Simulation summary

1. indium gallium aluminum nitride In2GaAlN4 (space group P3m1): PBEsol electron effective mass 0.09 m₀
2. KO3Br (space group R3m), -2% biaxial strain in the (0001) plane: GLLB-SC harmonic mean of the directional hole effective masses 1.452 m₀